Simulation summary

compound, symmetry, case, functional, result
AgCuNiSn, -, "slab cut parallel to the (110) plane, ~9 Å thick, outermost Sn replaced by Au", r²SCAN+SOC, density of states N(E) averaged over approximately E_F ± 0.2 eV 0.459 states/eV per atom
Al5BN4P2, "P3m1, No. 156", -, DFT (LDA), density of states N(E) averaged over approximately E_F ± 0.4 eV 0.120 states/eV per atom